Relaxed structures from a DFT study of an ordered monolayer of the carboxylic acid C19H38O2 (R-COOH → RCOO* + H*, R = octadecyl, H* on a surface anion) on bare wurtzite ZnO(10-10)

They can include metastable forms, forms that only their symmetry keeps from distorting, and reference structures, such as a clean host or a free molecule. Many lattices were held, and may come from another functional. Learned potentials proposed many of the starting structures, and made any amorphous part.

A slab (57 C, 114 H, 38 O and 32 Zn atoms), relaxed in rev-vdW-DF2 with the first 32 atoms held:
241
Lattice="-6.4513 5.1962 0 -6.4513 -5.1962 0 0 0 54" pbc="T T F"
O -8.066 -3.225 1
O -4.84 -3.225 1
O -8.066 1.972 1
O -4.84 1.971 1
Zn -11.295 0.163 1.344
Zn -8.07 0.163 1.344
Zn -4.844 0.163 1.344
Zn -1.618 0.163 1.344
Zn -6.453 -2.618 1.815
Zn -9.678 2.578 1.815
Zn -6.453 2.578 1.815
Zn -3.227 2.578 1.815
O -9.682 -0.655 1.964
O -6.457 -0.655 1.964
O -3.231 -0.655 1.964
O -6.457 4.541 1.964
O -6.449 -3.255 3.765
O -9.674 1.941 3.765
O -6.449 1.941 3.765
O -3.223 1.941 3.765
Zn -9.678 -0.017 3.878
Zn -6.452 -0.017 3.878
Zn -3.227 -0.017 3.878
Zn -6.452 5.179 3.878
Zn -8.061 -2.64 4.675
Zn -4.836 -2.64 4.675
Zn -8.061 2.556 4.675
Zn -4.836 2.556 4.675
O -11.29 -0.666 4.758
O -8.065 -0.666 4.758
O -4.839 -0.666 4.758
O -1.613 -0.666 4.758
O -8.074 -3.265 6.581
O -4.811 -3.247 6.591
Zn -11.289 -0.032 6.643
Zn -8.071 -0.025 6.64
Zn -4.839 -0.03 6.649
O -8.068 1.954 6.613
O -4.84 1.95 6.605
Zn -1.615 -0.056 6.66
Zn -6.451 -2.646 7.524
O -9.678 -0.68 7.594
O -6.461 -0.653 7.6
O -3.243 -0.654 7.613
Zn -6.451 2.539 7.606
Zn -3.219 2.517 7.597
Zn -9.673 2.558 7.619
O -6.433 4.522 7.591
O -6.445 -3.275 9.382
Zn -9.656 -0.035 9.437
Zn -3.165 -0.072 9.529
Zn -0.086 -0.057 9.479
Zn -6.475 -0.042 9.475
O -9.674 1.926 9.529
O -6.452 1.927 9.515
O -3.21 1.933 9.505
Zn -4.877 -2.716 10.44
O -8.078 -0.756 10.395
O -11.281 -0.69 10.429
O -4.859 -0.718 10.419
O -1.605 -0.68 10.422
Zn -8.02 -2.776 10.487
Zn -4.843 2.448 10.498
Zn -8.064 2.604 10.561
H -8.264 -0.39 11.374
H -4.887 -0.35 11.406
H -11.256 -0.345 11.351
O -5.261 -3.47 12.229
O -7.523 -3.184 12.344
O -4.517 2.29 12.393
O -7.962 2.132 12.452
O -8.735 0.009 12.677
O -4.929 0.094 12.805
C -6.384 -3.427 12.858
C -8.387 1.135 13.14
C -4.602 1.261 13.164
C -6.344 -3.625 14.356
H -7.095 -4.385 14.637
H -5.346 -3.991 14.646
H -10.509 -1.546 14.609
H -5.981 -1.51 14.647
C -8.422 1.323 14.644
C -4.257 1.498 14.618
H -8.125 3.464 14.642
H -3.162 1.345 14.701
H -3.362 -2.218 14.811
H -7.683 -1.973 14.762
H -5.699 3.079 14.94
C -6.662 -2.285 15.048
H -7.408 1.056 15.004
H -9.102 0.563 15.065
C -8.784 2.726 15.132
H -4.725 0.695 15.213
C -4.631 2.879 15.154
C -6.53 -2.348 16.57
H -2.003 -0.213 16.734
C -8.659 2.829 16.652
C -4.382 2.979 16.658
H -5.495 -2.635 16.842
H -6.261 -0.215 16.783
H -10.67 -0.06 16.782
H -9.761 -2.405 16.869
H -7.615 2.597 16.946
H -7.184 -3.148 16.973
H -7.93 -0.753 16.986
H -3.658 -0.791 16.974
H -5.856 4.519 17.038
H -9.282 2.044 17.129
C -6.882 -1.015 17.231
C -2.6 -1.008 17.225
H -4.934 2.168 17.175
C -11.242 -0.877 17.266
C -6.698 -0.989 18.748
C -2.406 -0.926 18.739
C -11.026 -0.822 18.778
H -6.452 1.156 18.881
H -2.229 1.229 18.852
H -10.834 1.328 18.928
H -5.648 -1.239 18.998
H -9.963 -1.038 19.005
H -7.797 4.059 18.983
H -8.115 0.607 19.112
H -3.87 0.627 19.115
H -6.028 -4.463 19.18
H -7.317 -1.784 19.211
H -2.991 -1.733 19.226
C -2.805 0.419 19.344
H -5.155 3.56 19.258
C -7.062 0.364 19.36
C -11.416 0.515 19.406
C -6.872 0.431 20.875
C -2.586 0.488 20.855
C -11.197 0.558 20.917
H -8.858 -2.554 20.983
H -6.641 2.581 20.981
H -4.534 -2.49 21.063
H -5.818 0.195 21.124
H -10.136 0.331 21.142
H -1.521 0.279 21.081
H -8.299 2.022 21.225
H -4.047 2.039 21.248
H -6.184 -3.069 21.318
H -3.161 -0.324 21.345
H -7.479 -0.36 21.357
H -11.786 -0.25 21.396
C -5.123 -3.297 21.544
C -7.244 1.789 21.47
C -2.981 1.829 21.471
C -7.045 1.865 22.984
C -2.758 1.891 22.982
C -4.905 -3.246 23.055
H -9.017 -1.153 23.114
H -6.824 4.016 23.097
H -8.145 -3.52 23.205
H -4.692 -1.097 23.189
H -5.988 1.636 23.228
H -10.296 1.723 23.283
H -8.48 3.448 23.34
H -10.661 -1.746 23.376
H -6.343 -1.674 23.44
H -5.495 -4.051 23.538
H -7.644 1.069 23.471
H -3.336 1.081 23.471
C -9.597 -1.962 23.601
C -7.423 3.22 23.583
C -5.283 -1.9 23.673
C -9.376 -1.903 25.112
C -7.223 3.287 25.096
C -5.073 -1.841 25.184
H -9.174 0.249 25.242
H -0.549 0.242 25.223
H -8.314 -2.123 25.338
H -4.868 0.31 25.312
H -6.166 3.057 25.338
H -4.012 -2.064 25.418
H -10.821 -0.337 25.502
H -2.205 -0.327 25.466
H -6.518 -0.273 25.561
H -7.822 2.489 25.58
H -3.508 2.487 25.6
H -5.662 -2.646 25.668
C -9.758 -0.557 25.729
C -1.148 -0.558 25.705
C -5.458 -0.495 25.796
C -9.541 -0.497 27.241
C -0.944 -0.5 27.218
C -5.249 -0.434 27.308
H -7.163 -3.548 27.362
H -9.341 1.655 27.376
H -5.033 1.717 27.444
H -8.478 -0.714 27.469
H -4.189 -0.659 27.543
H -6.338 4.461 27.456
H -10.99 1.067 27.621
H -2.371 1.086 27.594
H -10.124 -1.305 27.727
H -6.687 1.141 27.681
H -7.995 3.896 27.698
H -5.84 -1.237 27.791
C -1.316 0.848 27.835
C -9.929 0.847 27.857
C -5.63 0.914 27.921
C -9.723 0.903 29.37
C -1.119 0.893 29.35
C -5.43 0.965 29.435
H -7.334 -2.157 29.511
H -3.07 -2.142 29.513
H -6.516 -4.542 29.591
H -8.662 0.683 29.605
H -5.211 3.113 29.592
H -8.995 -2.716 29.729
H -4.72 -2.728 29.749
H -4.373 0.735 29.674
H -10.311 0.095 29.848
H -1.723 0.091 29.82
H -6.867 2.541 29.814
H -6.026 0.159 29.908
C -7.943 -2.959 29.975
C -10.112 2.246 29.989
C -5.812 2.307 30.059
C -7.755 -2.919 31.493
C -9.914 2.302 31.504
C -5.621 2.35 31.576
H -6.705 -3.167 31.736
H -7.506 -0.758 31.678
H -3.246 -0.729 31.666
H -8.857 2.074 31.741
H -11.84 -0.684 31.754
H -4.568 2.111 31.816
H -9.178 -1.313 31.899
H -4.908 -1.308 31.905
H -10.509 1.5 31.979
H -6.226 1.549 32.041
H -1.917 1.481 31.955
H -7.055 3.943 31.988
C -8.124 -1.567 32.103
C -3.849 -1.542 32.104
C -5.998 3.7 32.185
H -7.981 -1.559 33.195
H -3.698 -1.521 33.195
H -5.848 3.712 33.276

A slab (57 C, 114 H, 38 O and 32 Zn atoms), relaxed in rev-vdW-DF2 with the first 32 atoms held:
241
Lattice="-9.677 5.1962 0 -3.2257 -5.1962 0 0 0 54" pbc="T T F"
O -4.84 -3.225 1
O -11.292 1.971 1
O -8.066 1.971 1
O -4.84 1.972 1
Zn -11.295 0.163 1.344
Zn -8.07 0.163 1.344
Zn -4.844 0.163 1.344
Zn -1.618 0.163 1.344
Zn -6.453 -2.618 1.815
Zn -3.227 -2.618 1.815
Zn -9.678 2.578 1.815
Zn -6.453 2.578 1.815
O -9.682 -0.655 1.964
O -6.457 -0.655 1.964
O -3.231 -0.655 1.964
O -9.682 4.541 1.964
O -6.449 -3.256 3.765
O -3.223 -3.256 3.765
O -9.674 1.941 3.765
O -6.449 1.941 3.765
Zn -9.678 -0.017 3.878
Zn -6.452 -0.017 3.878
Zn -3.227 -0.017 3.878
Zn -9.678 5.179 3.878
Zn -4.836 -2.64 4.675
Zn -11.287 2.556 4.675
Zn -8.061 2.556 4.675
Zn -4.836 2.556 4.675
O -11.29 -0.666 4.758
O -8.065 -0.666 4.758
O -4.839 -0.666 4.758
O -1.613 -0.666 4.758
O -4.839 -3.244 6.609
Zn -8.076 -0.027 6.642
Zn -4.838 -0.049 6.645
O -11.302 1.944 6.58
O -8.051 1.949 6.59
O -4.833 1.934 6.608
Zn -11.294 -0.039 6.657
Zn -1.618 -0.033 6.651
Zn -9.685 2.566 7.54
Zn -6.451 -2.673 7.606
Zn -3.216 -2.68 7.613
O -9.669 -0.671 7.594
O -6.462 -0.681 7.588
O -3.232 -0.674 7.612
Zn -6.448 2.549 7.589
O -9.69 4.555 7.612
Zn -6.459 -0.017 9.42
O -9.688 1.918 9.386
O -6.436 -3.268 9.53
O -3.195 -3.272 9.514
Zn -3.222 -0.057 9.477
Zn -9.776 -0.046 9.484
O -6.438 1.942 9.506
Zn -9.613 5.119 9.538
O -8.057 -0.692 10.41
O -4.866 -0.712 10.382
O -1.628 -0.741 10.423
Zn -8.115 2.598 10.417
Zn -4.822 -2.731 10.536
O -11.28 -0.697 10.462
Zn -11.243 2.43 10.522
Zn -4.849 2.47 10.537
H -8.054 -0.256 11.297
H -5.011 -0.333 11.345
H -1.685 -0.352 11.391
O -8.471 1.536 12.074
O -4.237 -2.928 12.374
O -10.688 1.976 12.371
O -4.654 2.298 12.453
O -5.406 0.171 12.683
O -1.779 0.174 12.777
C -9.54 1.62 12.786
C -4.412 -3.96 13.124
C -4.949 1.249 13.149
C -9.361 1.345 14.26
H -7.832 2.877 14.346
H -2.513 -2.209 14.393
H -8.67 0.492 14.379
H -3.037 -4.659 14.55
C -3.85 -3.907 14.53
H -6.535 -2.209 14.599
C -4.696 1.325 14.64
H -10.329 1.102 14.725
H -9.456 3.442 14.786
H -3.966 0.52 14.851
C -8.746 2.603 14.906
C -3.335 -2.566 15.038
H -8.182 -1.758 15.031
H -4.134 -1.808 14.953
H -5.628 1.013 15.147
H -4.631 -4.311 15.2
C -7.414 -2.539 15.183
H -10.134 -1.208 16.416
C -8.402 2.422 16.382
C -2.878 -2.693 16.494
H -1.424 -1.089 16.508
H -7.683 1.586 16.492
H -11.794 1.7 16.571
C -7.059 -2.645 16.666
H -5.613 -1.038 16.683
H -6.315 -3.455 16.802
H -9.307 2.126 16.947
H -8.528 4.52 16.894
H -3.05 -0.598 17.008
C -7.804 3.688 16.997
H -3.731 -3.034 17.116
C -2.304 -1.413 17.097
H -7.245 -0.546 17.162
H -4.727 2.236 17.242
C -6.498 -1.358 17.266
H -9.165 -0.086 18.491
C -7.421 3.531 18.468
C -1.905 -1.573 18.565
H -0.437 0.019 18.606
H -6.69 2.705 18.57
C -6.111 -1.508 18.736
H -10.844 2.801 18.656
H -5.378 -2.333 18.836
H -4.634 0.075 18.763
H -10.786 0.434 18.973
H -8.311 3.224 19.05
C -10.055 -0.393 19.075
H -2.061 0.517 19.097
H -2.789 -1.896 19.151
C -1.323 -0.305 19.187
H -6.999 -1.82 19.321
C -5.521 -0.239 19.349
H -6.254 0.587 19.257
C -9.666 -0.546 20.545
H -8.932 -1.369 20.645
H -8.197 1.044 20.567
H -2.703 -4.066 20.7
C -0.932 -0.473 20.655
H -9.868 3.905 20.746
C -5.127 -0.404 20.816
H -3.663 1.19 20.849
H -4.39 -1.226 20.906
H -10.554 -0.859 21.129
H -9.819 1.548 21.061
H -4.331 -3.583 21.197
H -1.818 -0.802 21.235
C -9.081 0.727 21.155
C -3.585 -4.399 21.282
H -6.013 -0.725 21.4
C -4.545 0.864 21.436
H -5.285 1.684 21.354
C -8.684 0.568 22.622
H -7.235 2.178 22.649
C -3.189 -4.568 22.749
H -7.94 -0.248 22.713
H -12.114 -0.181 22.835
H -11.435 2.253 22.789
H -5.934 -2.884 22.939
C -4.144 0.693 22.901
H -3.393 -0.118 22.982
H -9.565 0.242 23.207
C -8.111 1.843 23.239
H -8.86 2.655 23.159
H -3.389 -2.487 23.3
H -0.843 0.287 23.33
C -2.631 -3.291 23.377
C -6.806 -3.23 23.528
H -7.562 -2.423 23.455
H -5.023 0.353 23.484
C -7.702 1.677 24.702
H -6.292 3.32 24.745
C -2.22 -3.46 24.839
H -6.939 0.877 24.78
H -11.129 0.94 24.915
H -10.495 3.386 24.882
C -6.393 -3.404 24.989
H -4.99 -1.755 25.033
H -2.401 0.996 25.061
H -8.573 1.322 25.287
C -7.158 2.957 25.334
H -7.927 3.752 25.266
H -3.089 -3.82 25.425
H -2.453 -1.387 25.408
C -1.68 -2.178 25.473
C -5.853 -2.123 25.624
H -6.625 -1.331 25.561
H -4.037 1.431 25.574
C -6.739 2.781 26.793
H -8.593 -0.741 26.85
H -5.959 1.997 26.857
C -10.934 2.842 26.931
H -10.152 2.06 26.993
H -9.564 4.518 26.989
H -4.644 -3.082 27.141
C -5.43 -2.303 27.081
H -4.064 -0.623 27.144
C -9.445 -1.132 27.441
H -10.233 -0.354 27.393
H -7.601 2.4 27.377
H -2.117 -2.738 27.516
H -1.528 -0.292 27.526
C -0.74 -1.07 27.578
H -6.288 -2.692 27.665
C -4.917 -1.019 27.732
H -5.707 -0.244 27.683
H -8.214 -2.094 28.936
C -9.01 -1.324 28.893
H -7.664 0.37 28.969
C -9.986 3.938 29.033
H -11.871 0.441 29.107
H -9.19 3.169 29.08
H -3.688 -1.979 29.231
C -4.486 -1.212 29.185
H -3.139 0.482 29.279
H -9.306 0.724 29.526
H -6.633 3.465 29.478
H -1.159 -1.664 29.615
C -8.507 -0.043 29.558
H -3.836 -4.406 29.665
C -12.713 0.025 29.697
H -5.336 -1.623 29.764
H -4.789 0.838 29.808
C -3.992 0.07 29.855
H -7.256 -1.009 31.029
C -8.057 -0.248 31.006
C -12.261 -0.177 31.144
H -6.716 1.471 31.108
H -10.932 1.551 31.237
H -8.231 4.261 31.168
C -3.567 -0.13 31.311
H -5.47 -3.594 31.426
H -2.762 -0.887 31.351
H -8.896 -0.67 31.591
C -7.563 1.038 31.667
H -8.362 1.798 31.701
H -9.872 4.595 31.731
H -2.898 -3.33 31.842
C -11.772 1.113 31.803
H -4.415 -0.554 31.881
C -3.092 1.161 31.978
H -3.898 1.913 32.003
H -7.226 0.861 32.701
H -11.425 0.939 32.834
H -2.762 0.988 33.014

A slab (57 C, 114 H, 38 O and 32 Zn atoms), relaxed in rev-vdW-DF2 with the first 32 atoms held:
241
Lattice="-6.4513 5.1962 0 -6.4513 -5.1962 0 0 0 54" pbc="T T F"
O -8.066 -3.225 1
O -4.84 -3.225 1
O -8.066 1.972 1
O -4.84 1.971 1
Zn -11.295 0.163 1.344
Zn -8.07 0.163 1.344
Zn -4.844 0.163 1.344
Zn -1.618 0.163 1.344
Zn -6.453 -2.618 1.815
Zn -9.678 2.578 1.815
Zn -6.453 2.578 1.815
Zn -3.227 2.578 1.815
O -9.682 -0.655 1.964
O -6.457 -0.655 1.964
O -3.231 -0.655 1.964
O -6.457 4.541 1.964
O -6.449 -3.255 3.765
O -9.674 1.941 3.765
O -6.449 1.941 3.765
O -3.223 1.941 3.765
Zn -9.678 -0.017 3.878
Zn -6.452 -0.017 3.878
Zn -3.227 -0.017 3.878
Zn -6.452 5.179 3.878
Zn -8.061 -2.64 4.675
Zn -4.836 -2.64 4.675
Zn -8.061 2.556 4.675
Zn -4.836 2.556 4.675
O -11.29 -0.666 4.758
O -8.065 -0.666 4.758
O -4.839 -0.666 4.758
O -1.613 -0.666 4.758
O -8.046 -3.265 6.583
O -4.828 -3.25 6.599
Zn -11.288 -0.033 6.65
Zn -8.059 -0.025 6.643
Zn -4.84 -0.033 6.642
O -4.867 1.948 6.59
O -8.055 1.954 6.619
Zn -1.608 -0.059 6.662
Zn -3.226 2.553 7.51
Zn -6.443 -2.677 7.588
O -9.668 -0.652 7.608
O -6.45 -0.678 7.602
O -3.245 -0.676 7.587
Zn -9.676 2.537 7.61
Zn -6.451 2.552 7.631
O -6.432 4.536 7.614
Zn -6.471 -0.033 9.446
O -3.236 1.921 9.367
O -6.434 -3.272 9.491
Zn -3.147 -0.056 9.475
Zn -9.667 -0.045 9.488
O -9.688 1.923 9.516
Zn -6.506 5.114 9.53
O -6.442 1.927 9.551
Zn -8.088 -2.764 10.417
O -11.275 -0.726 10.443
O -8.055 -0.747 10.401
O -4.847 -0.695 10.439
O -1.626 -0.683 10.409
Zn -4.833 -2.756 10.531
Zn -4.779 2.475 10.463
Zn -8.08 2.606 10.546
H -11.3 -0.354 11.433
H -7.881 -0.401 11.396
H -4.859 -0.347 11.361
O -4.307 1.687 12.233
O -8.492 -3.247 12.264
O -5.079 -2.891 12.444
O -8.155 2.102 12.436
O -7.371 -0.01 12.682
O -11.366 0.072 12.824
C -3.157 1.706 12.816
C -7.546 1.178 13.089
C -5.079 -3.93 13.204
H -5.934 1.979 14.104
C -3.112 1.516 14.313
C -6.918 1.57 14.408
H -8.384 -1.881 14.501
H -10.124 -1.606 14.621
H -2.276 0.838 14.558
H -7.967 3.449 14.609
C -5.304 -3.694 14.687
H -5.86 -1.602 14.75
H -4.049 1.073 14.678
H -4.12 -1.894 14.809
H -6.337 -4.033 14.902
C -9.313 -2.291 14.936
H -6.713 0.655 14.985
C -5.091 -2.266 15.184
H -11.096 0.797 15.224
C -7.635 2.618 15.257
H -8.543 2.18 15.714
H -5.824 3.614 15.851
C -6.693 3.135 16.345
C -9.209 -2.307 16.458
H -7.884 -0.606 16.55
C -5.106 -2.197 16.714
H -9.597 -0.189 16.651
H -8.44 -3.04 16.774
H -3.822 -0.465 16.839
H -1.291 -0.216 16.79
H -5.546 -0.085 16.94
H -6.282 2.275 16.911
H -3.711 2.549 16.905
C -8.845 -0.925 16.999
H -4.368 -2.923 17.113
H -6.092 -2.53 17.097
C -4.78 -0.812 17.273
C -7.306 4.121 17.337
H -11.898 -0.073 17.792
H -8.145 3.639 17.876
C -6.27 4.627 18.342
C -8.737 -0.848 18.519
H -7.396 0.85 18.532
H -9.107 1.278 18.662
C -4.676 -0.777 18.799
H -7.286 -3.935 18.895
H -7.988 -1.583 18.874
H -3.35 0.926 18.876
H -5.809 3.756 18.851
H -9.699 -1.147 18.977
C -8.349 0.547 19.009
H -5.061 1.341 19.031
H -3.92 -1.518 19.129
H -5.636 -1.104 19.246
C -4.298 0.6 19.344
C -6.818 -4.806 19.395
H -4.938 -3.812 19.785
H -1.176 -0.107 19.966
C -5.739 -4.316 20.361
C -8.209 0.645 20.526
H -6.862 2.34 20.516
H -8.57 2.773 20.681
H -11.711 0.005 20.844
H -9.252 -2.858 20.893
H -7.455 -0.092 20.871
C -4.146 0.646 20.865
H -6.748 -2.498 20.959
H -9.162 0.35 21.005
C -7.807 2.038 21.009
H -4.505 2.77 21.074
H -3.385 -0.097 21.179
H -5.093 0.332 21.345
C -6.258 -3.368 21.44
C -3.742 2.027 21.383
H -4.375 -2.364 21.79
H -7.049 -3.875 22.028
C -5.162 -2.873 22.381
C -7.639 2.123 22.525
H -6.283 3.812 22.518
H -1.536 -0.945 22.705
H -4.668 -3.744 22.856
H -8.666 -1.415 22.897
H -6.883 1.38 22.85
C -3.563 2.09 22.9
H -6.17 -1.059 22.994
H -8.586 1.828 23.017
C -7.225 3.509 23.018
H -10.368 -0.98 23.094
H -2.8 1.349 23.21
C -9.603 -1.721 23.4
H -4.504 1.782 23.397
C -5.67 -1.928 23.468
H -3.787 -0.916 23.802
H -6.452 -2.438 24.065
C -4.567 -1.428 24.399
H -12.135 0.07 24.533
C -7.041 3.579 24.533
H -0.935 0.508 24.731
H -6.283 2.832 24.843
H -4.066 -2.297 24.871
C -9.411 -1.65 24.915
H -8.063 0.044 24.908
H -5.574 0.384 25.019
H -7.983 3.278 25.031
C -6.623 4.96 25.035
H -9.766 0.476 25.106
H -8.643 -2.389 25.221
H -10.347 -1.959 25.42
C -8.999 -0.264 25.412
C -5.072 -0.484 25.49
H -3.186 0.524 25.816
H -5.85 -0.997 26.088
C -3.965 0.014 26.417
C -6.434 5.02 26.55
H -5.087 -3.676 26.56
H -6.792 -3.251 26.762
H -3.464 -0.856 26.888
C -8.807 -0.196 26.926
H -7.473 1.508 26.932
H -5.67 4.276 26.852
H -0.921 -0.486 27.048
H -4.965 1.83 27.039
C -6.023 -3.992 27.061
H -9.179 1.927 27.133
H -8.035 -0.931 27.23
H -9.742 -0.515 27.429
C -8.407 1.19 27.433
C -4.462 0.961 27.509
H -2.577 1.974 27.822
H -5.238 0.451 28.113
C -3.347 1.458 28.428
C -5.835 -3.941 28.576
H -4.52 -2.219 28.598
H -6.232 -1.829 28.809
H -11.511 0.521 28.873
H -2.838 0.586 28.885
C -8.217 1.244 28.948
H -6.891 2.954 28.969
H -6.769 -4.27 29.071
C -5.448 -2.558 29.098
H -4.34 3.269 29.079
H -7.442 0.508 29.244
H -8.597 3.361 29.183
H -9.15 0.916 29.446
C -3.834 2.393 29.534
C -7.821 2.624 29.471
H -8.404 -1.79 29.841
H -4.605 1.878 30.139
C -9.162 -2.317 30.449
C -5.251 -2.511 30.614
H -4.019 -0.709 30.642
H -8.649 -3.195 30.886
H -4.441 -3.21 30.895
H -5.752 -0.411 30.914
C -7.62 2.668 30.986
H -6.296 4.401 31.025
H -6.163 -2.888 31.112
C -4.925 -1.109 31.128
H -10.157 -0.51 31.162
H -1.563 -0.4 31.26
H -6.839 1.937 31.268
H -8.546 2.331 31.488
C -7.231 4.056 31.495
C -9.651 -1.402 31.57
H -10.373 -1.922 32.221
H -8.819 -1.052 32.202
H -4.753 -1.101 32.216
H -7.081 4.064 32.586

A slab (32 O and 32 Zn atoms), relaxed in rev-vdW-DF2 with the first 32 atoms held:
64
Lattice="-6.4513 5.1962 0 -6.4513 -5.1962 0 0 0 54" pbc="T T F"
O -8.066 -3.225 1
O -4.84 -3.225 1
O -8.066 1.972 1
O -4.84 1.971 1
Zn -11.295 0.163 1.344
Zn -8.07 0.163 1.344
Zn -4.844 0.163 1.344
Zn -1.618 0.163 1.344
Zn -6.453 -2.618 1.815
Zn -9.678 2.578 1.815
Zn -6.453 2.578 1.815
Zn -3.227 2.578 1.815
O -9.682 -0.655 1.964
O -6.457 -0.655 1.964
O -3.231 -0.655 1.964
O -6.457 4.541 1.964
O -6.449 -3.255 3.765
O -9.674 1.941 3.765
O -6.449 1.941 3.765
O -3.223 1.941 3.765
Zn -9.678 -0.017 3.878
Zn -6.452 -0.017 3.878
Zn -3.227 -0.017 3.878
Zn -6.452 5.179 3.878
Zn -8.061 -2.64 4.675
Zn -4.836 -2.64 4.675
Zn -8.061 2.556 4.675
Zn -4.836 2.556 4.675
O -11.29 -0.666 4.758
O -8.065 -0.666 4.758
O -4.839 -0.666 4.758
O -1.613 -0.666 4.758
O -8.063 -3.27 6.586
O -4.837 -3.27 6.586
O -8.062 1.927 6.586
O -4.837 1.926 6.586
Zn -11.289 -0.061 6.674
Zn -8.063 -0.06 6.674
Zn -4.837 -0.061 6.674
Zn -1.612 -0.062 6.675
Zn -6.45 -2.641 7.518
Zn -9.676 2.553 7.519
Zn -6.449 2.555 7.519
Zn -3.224 2.557 7.518
O -9.676 -0.665 7.63
O -6.45 -0.667 7.63
O -3.225 -0.669 7.63
O -6.451 4.529 7.63
O -6.449 -3.281 9.45
O -3.224 1.915 9.449
O -9.676 1.915 9.451
O -6.451 1.914 9.45
Zn -9.675 -0.06 9.605
Zn -6.451 -0.061 9.603
Zn -3.225 -0.06 9.601
Zn -6.449 5.136 9.604
Zn -8.062 -2.474 10.134
Zn -4.837 -2.47 10.134
Zn -8.063 2.726 10.134
Zn -4.837 2.723 10.135
O -11.288 -0.647 10.478
O -8.063 -0.647 10.478
O -4.837 -0.644 10.478
O -1.612 -0.644 10.477

A slab (38 C, 76 H, 28 O and 24 Zn atoms), relaxed in rev-vdW-DF2 with the first 24 atoms held:
166
Lattice="-6.4513 5.1962 0 -3.2257 -5.1962 0 0 0 54" pbc="T T F"
O -4.84 -3.225 1
O -8.066 1.972 1
O -4.84 1.972 1
Zn -8.07 0.163 1.344
Zn -4.844 0.163 1.344
Zn -1.618 0.163 1.344
Zn -3.227 -2.618 1.815
Zn -6.453 2.578 1.815
Zn -3.227 2.578 1.815
O -6.457 -0.655 1.964
O -3.231 -0.655 1.964
O -6.457 4.541 1.964
O -3.223 -3.256 3.765
O -6.449 1.941 3.765
O -3.223 1.941 3.765
Zn -6.452 -0.017 3.878
Zn -3.227 -0.017 3.878
Zn -6.452 5.179 3.878
Zn -4.836 -2.64 4.675
Zn -8.061 2.556 4.675
Zn -4.836 2.556 4.675
O -8.065 -0.666 4.758
O -4.839 -0.666 4.758
O -1.613 -0.666 4.758
O -4.841 -3.253 6.61
Zn -4.838 -0.034 6.645
Zn -1.607 -0.039 6.65
O -4.82 1.946 6.588
O -8.075 1.95 6.593
Zn -8.059 -0.034 6.654
Zn -6.443 2.573 7.535
Zn -3.23 -2.681 7.607
O -6.438 -0.673 7.591
O -3.226 -0.683 7.6
Zn -3.226 2.544 7.605
O -6.452 4.565 7.626
Zn -3.207 -0.017 9.432
O -6.44 1.91 9.379
O -3.219 -3.244 9.544
Zn -6.531 -0.061 9.477
O -3.229 1.941 9.519
Zn -9.572 -0.054 9.55
O -4.814 -0.701 10.414
O -1.609 -0.674 10.411
Zn -7.996 2.514 10.425
Zn -4.837 -2.738 10.545
O -8.03 -0.707 10.475
Zn -4.89 2.584 10.475
H -4.846 -0.262 11.3
H -1.689 -0.337 11.4
O -5.324 1.46 12.099
O -7.529 2.001 12.263
O -5.122 -2.88 12.456
C -6.485 1.395 12.657
O -1.975 0.074 12.805
C -2.108 1.268 13.184
H -7.136 -0.403 13.538
C -6.621 0.517 13.879
H -5.616 0.229 14.223
H -3.646 1.898 14.466
H -8.427 1.45 14.606
C -2.603 1.545 14.593
H -4.792 -1.761 14.658
H -6.627 3.196 14.677
C -7.421 1.202 14.99
H -2.643 0.593 15.146
C -5.032 -2.583 15.353
C -6.739 2.47 15.507
H -4.064 -3.006 15.678
H -7.558 0.49 15.822
H -5.715 2.22 15.85
H -6.797 -1.701 16.226
H -2.065 -1.788 16.295
H -0.227 -0.081 16.411
H -4.875 -0.078 16.493
C -5.794 -2.033 16.561
C -7.505 3.13 16.65
C -5.086 -0.864 17.245
C -6.81 4.367 17.217
H -5.974 -2.842 17.296
H -7.655 2.394 17.464
H -4.099 -1.195 17.62
H -5.79 4.093 17.551
H -6.894 0.029 18.034
H -2.128 0.099 18.043
H -3.479 -3.417 18.201
H -5.055 1.739 18.213
C -5.885 -0.25 18.396
C -1.117 -0.197 18.384
C -3.64 -4.179 18.989
C -5.215 0.982 19.006
H -6.047 -1.012 19.183
H -1.273 -0.959 19.173
H -9.082 0.721 19.336
H -4.206 0.707 19.371
H -5.423 -3.263 19.798
H -7.022 1.883 19.788
H -5.185 3.602 19.948
H -3.553 -1.576 19.977
C -4.413 -3.554 20.15
C -6.011 1.611 20.151
C -5.34 2.85 20.746
C -3.724 -2.337 20.763
H -6.166 0.859 20.948
H -1.35 0.878 20.935
H -2.719 -2.629 21.126
H -4.329 2.578 21.107
H -5.521 -1.423 21.546
H -7.139 3.762 21.527
H -8.51 0.267 21.707
H -3.66 0.271 21.738
C -4.514 -1.71 21.911
C -6.132 3.48 21.891
C -8.679 -0.488 22.499
C -3.837 -0.487 22.527
H -4.684 -2.471 22.698
H -6.296 2.723 22.683
H -7.674 -0.772 22.867
H -2.834 -0.774 22.901
H -5.64 0.434 23.287
H -0.801 0.434 23.272
H -2.16 -3.074 23.474
H -3.777 2.121 23.498
C -9.475 0.144 23.642
C -4.64 0.144 23.664
C -8.794 1.364 24.261
C -3.962 1.364 24.286
H -4.821 -0.615 24.449
H -6.424 4.581 24.429
H -7.794 1.072 24.638
H -2.964 1.072 24.667
H -4.139 -2.892 25.013
H -5.766 2.294 25.037
H -7.122 -1.227 25.253
H -2.241 -1.238 25.262
C -3.147 -3.2 25.397
C -4.769 1.998 25.419
C -2.458 -1.996 26.04
C -4.085 3.214 26.042
H -3.347 -3.965 26.172
H -4.957 1.24 26.203
H -6.314 -2.28 26.42
H -1.475 -2.31 26.443
H -4.255 -1.025 26.752
H -5.879 4.162 26.799
H -7.22 0.622 26.977
H -2.353 0.601 27.058
C -3.279 -1.354 27.158
C -4.882 3.861 27.175
C -2.583 -0.166 27.823
C -7.406 -0.117 27.778
H -3.509 -2.117 27.926
H -5.069 3.113 27.971
H -6.409 -0.422 28.148
H -1.607 -0.496 28.228
H -4.381 0.795 28.541
H -2.735 -4.326 28.562
H -5.717 -2.746 28.854
C -8.193 0.54 28.91
C -3.404 0.471 28.946
H -7.669 1.424 29.31
C -2.701 1.662 29.597
H -3.63 -0.295 29.711
H -8.352 -0.164 29.744
H -1.737 1.361 30.04
H -3.312 2.11 30.396
